First-principles data

When NbTaTiN3 (space group Pmm2) (uniaxially strained by +2% along [001]) is calculated with PET-MAD-S 1.6 (machine-learned potential), the volume is 10.6 Å³/atom.

When GaTiSb (space group Fdd2) (+1.6% equibiaxial strain in (010)) is calculated with MACE-MPA-0 (machine-learned potential), the volume is 18.5 Å³/atom.

We ran DFT-PBE on wurtzite AlN (space group P63mc) (+1% biaxial strain in the (0001) plane) and found that its strain normal to the (0001) plane is -0.561 %.

When Zn2Cd2Be3S7 (space group R3m) is calculated with DFT-PBEsol, the theoretical smallest direct gap is 1.734 eV.

When HfCrCN (space group P4/mmm) (at the lattice parameters of TiHfCN) is calculated with DFT-PBE, the net moment is 0.59 μB/atom.

We ran DFT (LDA) on In5N2As3 (space group C2) and found that its volume is 21.7 Å³/atom.

We ran DFT-PBE on Mn6RuPtN2 (space group P4/mmm) (-2% biaxial strain in the (110) plane) (remark: doubtful) and found that its volume is 11.4 Å³/atom.

We ran BLYP on CoWGe (space group P3112) and found that its energy of formation is 0.29 eV/atom.

We ran DFT-PBEsol on NiCo2Si6 (space group I4/mmm) (+1% equibiaxial strain in (001)) and found that its strain normal to the (001) plane is -1.143 %.

We ran DFT-PBEsol on HfZrNbN3 (space group P3m1) (+1.5% uniaxial strain along [0001]) (remark: doubtful) and found that its energy relative to the unstrained cell is 2.489 meV/atom.

We ran rev-vdW-DF2 on Bi2MnSe2Te2 (space group R3m) (+1% equibiaxial strain in (0001)) and found that its volume is 29.0 Å³/atom.

When MoHfCN (space group P3m1) is calculated with DFT-r2SCAN, the density is 10.76 g/cm³, the mean distance to the nearest neighbour is 2.194 Å and the lattice constant a is 3.117 Å.

When Bi2LaLiO7 (space group I-4m2) (at the lattice parameters of LiLaNb2O7) is calculated with revPBE, the theoretical band gap is 0.00 eV.

When Al6CoRhRu4 (space group P4mm) (+0.75% equibiaxial strain in (001)) is calculated with DFT-PBE, the volume is 13.5 Å³/atom.

We ran DFT-r2SCAN on a sheet of Bi2S3 (at the lattice parameters of Bi2Se3) and found that its mean distance to the nearest neighbour is 2.808 Å, its height between the outermost atoms is 6.365 Å and its mean distance from the S site to its first shell of neighbours is 2.886 Å.

We ran DFT-PBE on In3BN4 (space group Pm) (remark: doubtful: the gap is so narrow that the bands may be inverted) and found that its hole mass (harmonic mean over directions) is 0.111 m_e.

When ordered In0.75Ga0.25 (space group Cmmm) (external pressure of 4 GPa) is calculated with DFT-PBEsol, the lattice constant a is 4.439 Å, the lattice constant b is 4.800 Å, the lattice constant c is 8.283 Å, the density is 7.794 g/cm³, the mean distance to the nearest neighbour is 2.979 Å and the shortest distance from In to its first shell of neighbours is 2.920 Å.

When W2S3Se (space group P21/m) is calculated with DFT-HSE06 (remark: doubtful: it includes the strain energy of another functional's geometry), the energy relative to the Pmm2 order is -1.239 meV/atom.

When Sn3CGe2 (space group P3m1) is calculated with PET-OMat-S (machine-learned potential), the bulk modulus is 53 GPa.

When Ti2CoP2Cl2 (space group Cm) is calculated with DFT-PBE, the energy of formation is -0.87 eV/atom.

Experimentally, Ta2O5 (phase not stated) has a static permittivity of 26. When Ta2O5 (space group Pbam) is calculated with DFT-PBEsol, the static permittivity is 12.5.

We ran DFT-PBE on SnTi2Pb3O9 (space group Pm) (uniaxially strained by +1.6% along [010]) (remark: doubtful) and found that its mean electron mass is 1.44 m_e.

When Ga3P2Sb (space group I-4m2) is calculated with PBE+D3, the volume is 23.5 Å³/atom.

In experiments on GaP (F-43m), the density is 4.1297 g/cm³ (single crystal, 300 K). When GaP (space group R-3m) is calculated with DFT-PBE, the density is 3.982 g/cm³, the mean distance to the nearest neighbour is 2.309 Å, the lattice constant a is 3.883 Å, the lattice constant c is 19.30 Å and the shortest distance from Ga to another atom is 2.403 Å.